Calculated properties

* clean (100) surface of germanium with p(2×2) ordering of buckled dimers, As atom (bonded to 3 H, and to Ge of the surface) of intact adsorbed AsH3, θ = 0.78 nm⁻²: r2SCAN+rVV10 (remark: at best metastable, as a reacted form is lower) min. As-H bond distance 1.50 Å, longest As-H bond distance 1.51 Å, d(As–Ge_surf) 2.53 Å, vertical offset Δz from the highest non-H atom of the pre-adsorption surface 1.5 Å